Computed values

HSE06 gives the barium titanium palladium oxide Ba2TiPdO6 (#225) (on the lattice of Ba2ZrPdO6) a computed Eg of 1.71 eV.
r²SCAN predicts that intermetallic Mn2FeNi (#25) (at 2 GPa) has a lattice constant a of 2.446 Å, a cell parameter along the b axis of 3.884 Å, a lattice parameter c of 4.274 Å, a ρ_calc of 9.177 g/cm3, an average nearest-neighbor distance of 2.395 Å and a shortest bond length from Ni to its first coordination sphere of 2.400 Å.